Calculated properties

GLLB-SC run on W3MoS2Se6 (P3m1), +1.6% biaxial strain in the (0001) plane, other dimensions held finished: calculated band gap Eg = 0.4 eV
B3LYP run on Hg4SSeTe2 (P3m1) (remark: doubtful: the k-mesh, or the interpolation on it, may be too coarse) finished: calculated band gap Eg = 0.4 eV
HSE06@PBE run on GaAlN2 (P3m1), +2% biaxial strain in the (0001) plane, other dimensions held finished: calculated band gap Eg = 3.6 eV
DFT (PBEsol) run on GST-124, ultrathin sheet, with the lattice vectors of SnSb2Te4 finished: calculated band gap Eg = 0.6 eV
HSE06 hybrid DFT run on SnMg2Se6S, ultrathin sheet finished: calculated band gap Eg = 2.4 eV
HSE06@PBE run on theta-aluminum(III) oxide finished: calculated band gap Eg = 6.3 eV [expt.: band gap 7.4 eV (θ)]
HSE06@PBE run on Al2GaLuO6 (R3) finished: calculated band gap Eg = 5.8 eV
DFT (PBEsol) run on Cr2SeTe (P4mm), ε_[100] = +0.8%, uniaxial finished: calculated band gap Eg = 0.0 eV
GLLB-SC run on Mg2SiGeO6 (R3), +1.5% biaxial strain in the (0001) plane finished: calculated band gap Eg = 7.5 eV
HSEsol run on SiO2 (P6222), at 4 GPa finished: calculated band gap Eg = 7.5 eV [expt.: SiO2 (amorphous, fused silica) at ambient pressure: band gap 8.9 eV]
DFT (PBE) run on WRb2Cl6 (Fm-3m), with the lattice vectors of Cs2WCl6 finished: calculated band gap Eg = 0.0 eV
DFT (PBE) run on PtNiPd2Ge4 (Pm), (001) biaxial strain, ε = -2.4% finished: calculated band gap Eg = 0.0 eV
DFT (PBEsol) run on diberyllium carbide (Fm-3m) finished: calculated band gap Eg = 1.1 eV
HSE06@PBE run on Li4YTaO6 (C2) finished: calculated band gap Eg = 5.9 eV
PBE+D3(BJ) run on ZnSn7O8 (Pmm2), (001) biaxial strain, ε = -1% finished: calculated band gap Eg = 0.5 eV
HSEsol run on TiSnPb2O6 (P4mm), (001) biaxial strain, ε = +1% finished: calculated band gap Eg = 3.4 eV
HSE06@PBE run on NbLiS3 (R3c) finished: calculated band gap Eg = 1.8 eV
HSE06@PBE run on CdBaC2O6 (R-3m) finished: calculated band gap Eg = 4.8 eV
LAK run on Mg3ZnO4 (Cmmm) finished: calculated band gap Eg = 4.4 eV
HSE06@PBE run on ZnCdLi2F6 (R3), (11-20) biaxial strain, ε = -1.5% finished: calculated band gap Eg = 6.3 eV
r2SCAN meta-GGA run on In2Cd3SiO8 (Cm), (100) biaxial strain, ε = +1% finished: calculated band gap Eg = 0.7 eV
PBE0+D3(BJ)-ATM run on SnSi4C5 (R3m), P = 12 GPa finished: calculated band gap Eg = 2.5 eV
r2SCAN meta-GGA run on Si2CO6 (C2), ε_[010] = -2.4%, uniaxial finished: calculated band gap Eg = 7.2 eV
RPBE run on Co3IrSi4 (R3), [0001], [1-100] shear strain component = +4.5% finished: calculated band gap Eg = 0.0 eV